First-principles data

harmonic transition-state theory on RPBE//rev-vdW-DF2 gives the reaction MoH2Cp2* → MoHCp2* + H* on Mo(110) precovered with 11.4 H per nm² (cell cross-section 1.75 nm^2) (remark: an adsorbate's ring lies on the surface, and has nearly left its metal; an adsorbed state may be short-lived; may be too fast, as any rise to the separated fragments isn't counted) a lg(k_fwd/s⁻¹) at 200 °C of 11.9, a lg(k_fwd/s⁻¹) at 300 °C of 12.2 and a lg(k_fwd/s⁻¹) at 400 °C of 12.3.
harmonic transition-state theory on optB88-vdW//rev-vdW-DF2 predicts that the dissociation of adsorbed Cp into adsorbed cyclo[CCHCHCHCH] and an adsorbed H atom on Rh(100) (remark: the same calculation in rev-vdW-DF2 missed its lab check on barriers) has a lg(k_fwd/s⁻¹) at 200 °C of -0.7, a lg(k_fwd/s⁻¹) at 300 °C of 1.7, a lg(k_fwd/s⁻¹) at 400 °C of 3.4 and a log10 of the reverse rate coefficient in s⁻¹ per surface site at 300 °C, for unit coverages of the reacting species of 7.9.
harmonic transition-state theory on RPBE//rev-vdW-DF2 gives the reaction CH3OH* → CH2OH* + H* on Ir(111) precovered with 1.9 hfac per nm² (1.61 nm² cell, hfac: hexafluoroacetylacetonate) (remark: the reactant is unbound in this method, so this means little) a lg(k_fwd/s⁻¹) at 200 °C of 3.4, a lg(k_fwd/s⁻¹) at 300 °C of 4.9 and a lg(k_fwd/s⁻¹) at 400 °C of 6.1.
harmonic transition-state theory on optB88-vdW//rev-vdW-DF2 gives the reaction Ni(iPr-dad)2* → Ni(CH3CH(CH3)NCHCHNC(CH3)CH3)(iPr-dad)* + H* on Al/Ni-terminated NiAl(110) precovered with 4.9 C2H5 per nm² (1.64 nm² cell, iPr-dad: 1,4-diisopropyl-1,4-diazabutadiene) (remark: the same calculation in rev-vdW-DF2 missed its lab check on clean surfaces' barriers; the barrier may be too high, as the path starts above the reactants' lowest state; may be too fast, as any rise to the separated fragments isn't counted) a lg(k_fwd/s⁻¹) at 200 °C of -2.2, a lg(k_fwd/s⁻¹) at 300 °C of 0.4, a lg(k_fwd/s⁻¹) at 400 °C of 2.3 and a log10(sr) at 300 °C, with sr the reactive sticking coefficient without blocking by the layer of -9.4.
harmonic transition-state theory on optB88-vdW//rev-vdW-DF2 predicts that the reaction Ru(CH2CHCHCH2)(PhEt)* + O* → Ru(CH2CHCHCH2)* + cyclo[C(CH2CH3)(O)CHCHCHCHCH]* on Ru(0001) precovered with 7.5 O per nm² (1.59 nm² cell, PhEt: ethylbenzene) (remark: the same calculation in rev-vdW-DF2 missed its lab check on clean surfaces' barriers; an adsorbate's ring lies on the surface, and has nearly left its metal; an adsorbed state may be short-lived; the barrier may be far too high, as the path may not begin at the reactant's lowest pose; the barrier may be too low, as DFT didn't follow the whole path; DFT didn't follow the whole path; may be too fast, as any rise to the separated fragments isn't counted) has a log10 k_fwd (s⁻¹ per site, unit coverages) at 200 °C of -3.8, a log10 k_fwd (s⁻¹ per site, unit coverages) at 300 °C of -0.9 and a log10 k_fwd (s⁻¹ per site, unit coverages) at 400 °C of 1.1.
harmonic transition-state theory on r²SCAN+rVV10//rev-vdW-DF2 gives the reaction Si(CH3)(OC(CH3)(CHC(CH3)(O)))* → acac* + SiCH3* on Pt(111) (acac: acetylacetonate) (remark: the same calculation in rev-vdW-DF2 missed its lab check on barriers) a lg(k_fwd/s⁻¹) at 200 °C of 2.4, a lg(k_fwd/s⁻¹) at 300 °C of 4.4, a lg(k_fwd/s⁻¹) at 400 °C of 5.8 and a log10 of the reverse rate coefficient in s⁻¹ per surface site at 300 °C, for unit coverages of the reacting species of 9.2.
harmonic transition-state theory on optB88-vdW//rev-vdW-DF2 gives the cleavage of adsorbed Si3H8 to adsorbed SiH3SiHSiH3 plus adsorbed H on Ru/Si-terminated CsCl-type RuSi(110) precovered to 3.1 PF3 per nm² (cell cross-section 0.97 nm^2) (remark: the same calculation in rev-vdW-DF2 missed its lab check on clean surfaces' barriers; an adsorbate has partly split; it may split as it lands) a lg(k_fwd/s⁻¹) at 200 °C of 5.8, a lg(k_fwd/s⁻¹) at 300 °C of 7.1 and a lg(k_fwd/s⁻¹) at 400 °C of 7.9.